Simulation summary

Task: estimate the GGA-PBEsol result for Hg2SnS2Te (space group I4/mmm) (at 3 GPa).
Answer: near-Fermi-level density of states (DOS, window half-width ≈ 0.2 eV) 0.296 states/eV per atom